DFT results

crystal, symmetry, system, method, net magnetization [μB per atom]
Fe₃Ir₂PdNi₆, Pmm2, ε_biax = -2.4% in the (001) plane, PBEsol, 1.05
chromium(II) sulfide, P6₃/mmc, ε_biax = +1.2% in the (0001) plane, PBEsol, 0.00